First-principles data

compound & space group & method & result \\
\hline
Sr4RhNbO8 & Cmmm & r²SCAN & rate of change of the band gap with pressure 25.6 meV/GPa; calculated ∂Eg/∂(ln V) -3.60 eV; calculated direct-gap volume deformation potential aV -5.08 eV; bulk modulus 141 GPa \\
CsLiPu2S4 & Cmcm & r²SCAN+rVV10 & magnitude of CQ(Li) 0.070 MHz; highest nuclear quadrupole resonance frequency of lithium 0.036 MHz \\